Q: What does DFT (r2SCAN) give for a Si dangling bond (backed by two O and one Si) with added SH near the interface of SiO2 on Si0.75Ge0.25(110) strained to Si (1.4 Å into the amorphous SiO2 from interface 1) (remark: one site in one model; its depth differs with its charge; this method missed its lab check)?
A: The equilibrium S-H bond length, charge state 0 is 1.348 Å, the harmonic S-H stretch frequency at charge 0 is 2634 cm^-1, the anharmonic S–H stretching frequency, charge state 0 is 2537 cm^-1, the harmonic ω(S-D) at charge state 0 is 1892 cm^-1 and the S-D stretch frequency including anharmonicity, defect charge 0 is 1841 cm^-1.

Task: estimate the DFT (r2SCAN) result for a Si dangling bond (backed by three O) with added SH near the interface of nitrided SiO2 on Si(001) (5.9 Å into the amorphous SiO2 from interface 1) (remark: one site in one model; this method missed its lab check).
Answer: equilibrium S-H bond length, charge state 0 1.335 Å, harmonic S-H stretch frequency at charge 0 2735 cm^-1, anharmonic S–H stretching frequency, charge state 0 2639 cm^-1, harmonic ω(S-D) at charge state 0 1964 cm^-1 and S-D stretch frequency including anharmonicity, defect charge 0 1914 cm^-1